Computed values

compound & symmetry & method & density of states within about 0.2 eV of the Fermi level [states/eV per atom] & mean Fermi velocity [10⁵ m/s] \\
\hline
aluminium & I4$_1$/amd & PBEsol+D3 & 0.484 & 14.21 \\